DFT results

Q: What does DFT-r2SCAN give for Cs4Na2Li2TeSe3 (Fmm2)?
A: The average distance from Se to its 4 nearest neighbors is 2.860 angstrom.

Task: estimate the DFT-HSE06 result for Li2CdSnTe2Se2 (#42).
Answer: average distance from Se to its 4 nearest neighbors 2.594 angstrom